Calculated properties

Formula	Symmetry	Functional	Remark	Result
Sr₃Pd₂Sn₄	C2/m	r²SCAN	metallic, and in good metals electrons carry most of the heat	K/μ 1.76; longitudinal sound velocity v_L 3.74 km/s; sound velocity v_T (shear mode) 2.13 km/s; average sound speed v_avg 2.36 km/s; Debye temperature 234 K; minimum phonon thermal conductivity 0.49 W/mK
CaYCuTeS₂	Cmcm	r2SCAN + spin-orbit coupling	-	hole-band spin splitting 0.00 meV; spin-splitting parameter α of the valence band 0.00 eV Å; conduction-band spin splitting Δ_c 0.00 meV; conduction-band spin-splitting constant α 0.00 eV Å
Cs2Au2ThSe4	C2/m	r2SCAN+rVV10 shifted to the HSE06 gap	-	real part of the refractive index for E ∥ c at 589 nm 2.69; refractive index at 589 nm normal to the bc plane 3.02; n_b(589 nm) 3.11
α-ThSi2-type LaGe₂	-	r²SCAN	-	4p orbital population per Ge atom (occupied states) 2.7; Ge 4p-band center vs. E_F (occupied states) -3.36 eV